Computed values

## entrance-channel complex of the gas-phase Ru(CH₂CHCHCH₂)(CO)₂ + Si₂H₆ → Ru(CH₂CHCHCH₂)(SiH₃)₂(CO)₂ oxidative addition, singlet
PW6B95-D3(BJ)//ωB97X-D3(BJ) results
remark: not checked against measurements
enthalpy relative to the separated reactants at 298 K: -110.1 kJ mol⁻¹